Calculated properties

When the reaction Zn-O + HBr → Zn-Br + H-O of one molecule with one Zn-O bond in a-InGaZnO₄ (one representative 2.01 Å bond forming angles of 107°, 118° and 127° at O, with 4 O ligands on the attacked Zn and 2 Zn and 2 In on the leaving O) is calculated with PBE0-D3(BJ) on r²SCAN+rVV10 geometries (remark: a learned potential made the glass), the calculated Eg (Γ point, unreacted cell without the molecule) is 3.42 eV.
We ran r²SCAN+rVV10 on layered hexagonal (held flat) ZnO with Se on 2.08% of the anion sites (stress-free, Zn48O47Se cell) and found that its volume per cation is 22.82 Å³ and its axial ratio c/a is 1.312.
We ran binary-encounter-Bethe (BEB) theory on G0W0 levels//ωB97X-D3(BJ) on gaseous Rh(allyl)(CO)3 (name: (allyl)tricarbonylrhodium) (remark: not checked against measurements) and found that its total electron-impact ionization cross section Q_ion(8 eV) is 0.0134 Å², its total electron-impact ionization cross section Q_ion(10 eV) is 0.563 Å², its total electron-impact ionization cross section Q_ion(12 eV) is 1.69 Å², its total electron-impact ionization cross section Q_ion(15 eV) is 3.60 Å², its total electron-impact ionization cross section Q_ion(20 eV) is 8.10 Å² and its total electron-impact ionization cross section Q_ion(30 eV) is 15.3 Å².
We ran optB88-vdW//rev-vdW-DF2 on atomic N adsorbed on Ru(0001) precovered with 2.5 acac per nm² (1.59 nm² cell, acac: acetylacetonate) (remark: the same calculation in rev-vdW-DF2 missed its lab check on clean surfaces; the clean surface's cell may differ in width) and found that its adsorption energy relative to that on the clean surface (positive = destabilized) is 0.12 eV.
We ran r2SCAN meta-GGA on an In atom (neighbours O at 2.18, 2.19, 2.20, 2.25 and 2.28 Å; H at 2.06 Å; nearest metal Zn at 2.90 Å; 2.06 Å from the defect) at an O vacancy holding one H (charge 0; as H on metal; the missing O was bonded to 2 In and 2 Zn; nearest metals Zn at 1.9 Å, In at 2.0 Å, In at 2.0 Å, Zn at 2.3 Å and Zn at 3.1 Å) in amorphous InGaZnO_x (In/Ga/Zn molar ratio 5/1/6) (remark: not checked against measurements; a learned potential made the glass; it may ionize in a larger cell; this method's Ga and In couplings were 30 to 70% too small in two measured radicals; the isotropic part lacks core polarization; this form is never the stable one in HSE06) and found that its A_iso(¹¹⁵In) is 177 MHz, its ¹¹⁵In hyperfine coupling tensor principal component (smallest in magnitude) is 166 MHz, its ¹¹⁵In HFCC (intermediate-magnitude principal component) is 167 MHz and its strongest principal hyperfine coupling to the indium-115 nucleus is 197 MHz.
When a shorted capacitor of polar (Pca21) HfO2 (001) between Mo(110) electrodes (8 cation planes thick, bcc Mo strained to fit the film, abrupt single-domain model, polarization counted from cubic fluorite, with 1/2 H added for each outermost cation at its top interface, polarized toward the top interface) is calculated with PBEsol with a finer k-mesh on r²SCAN+rVV10 geometries (remark: not checked against measurements; includes any change in the interface's reconstruction), the interface hydrogenation energy with respect to the stoichiometric interface and H₂ at 0 K, with no corrections applied is -0.76 eV per H added.
We ran r²SCAN+rVV10//rev-vdW-DF2 on the reaction MoCl4* → MoCl3* + Cl* on Mo/Si-terminated tetragonal MoSi2(110) (remark: this method puts whole depositions too far uphill) and found that its energy change of the surface reaction, each species adsorbed on its own is 0.32 eV.
When the reaction cyclo[CCCHCHCH]* → CCHCHCHC* on Al-terminated D023-ZrAl3(110) is calculated with r²SCAN+rVV10//rev-vdW-DF2 (remark: not checked against measurements), the energy change of the surface reaction, each species adsorbed on its own is 0.59 eV.
We ran transition-state theory on rev-vdW-DF2//r²SCAN+rVV10 on the reaction H2S(g) → SH* + H* (dissociative adsorption) at the two atoms of one dimer (bare Ge and bare Ge) on clean Ge(001)-2×1 (2.56 nm² cell) (remark: r2SCAN+rVV10 missed its lab check on barriers) and found that its log₁₀ of the rate of crossing the barrier from the gas, per free site, in s⁻¹, at p = 1 Torr and T = 300 °C is 4.5, its log₁₀ of the rate of crossing the barrier from the gas, per free site, in s⁻¹, at p = 1 Torr and T = 400 °C is 4.1, its log₁₀ of the rate of crossing the barrier from the gas, per free site, in s⁻¹, at p = 1 Torr and T = 500 °C is 3.9, its base-10 logarithm of the rate constant (s⁻¹) at 300 °C, with the adsorbed state as the initial state is 9.6, its base-10 logarithm of the rate constant (s⁻¹) at 400 °C, with the adsorbed state as the initial state is 9.9 and its base-10 logarithm of the rate constant (s⁻¹) at 500 °C, with the adsorbed state as the initial state is 10.2.
We ran r2SCAN meta-GGA on a Na_Ga center in wurtzite gallium nitride (charge 0, Cs but nearly C3v symmetry, local vibrational mode: the 2nd highest of 4, mainly a stretch of N-Na, in a phonon gap) (remark: its lab check passed, but had no case like this; a nearby empty level may soften the modes too much) and found that its ν_harm is 492 cm-1 and its harmonic LVM frequency for ¹⁵N instead of ¹⁴N at one nitrogen located 2.21 Å from the defect sodium is 481 cm-1.
We ran G0W0@ωB97X-D3(BJ)//ωB97X-D3(BJ) on gaseous Si(SiMe3)F3 (name: trifluoro(trimethylsilyl)silane) and found that its IE of occupied level 13, numbered from the top with degenerate levels merged is 19.8 eV.
We ran HISS + one-dimensional multiphonon theory with HSE06 coupling on the (Ti_Ga + Hᵢ) complex in β-gallium oxide (C2/m) (at the Ga site with 6 O neighbors (average distance 2.00 Å), spin moment 0 μB in the +2 charge state and 1 μB in the +1 charge state, with the +1 charge state in a metastable structure) (remark: the pair isn't bound at some charges; other routes probably dominate; such values missed their lab check badly, and real capture can be far faster) and found that its direct nonradiative multiphonon electron capture cross section at room temperature, initial charge state +2 is 2e-17 cm².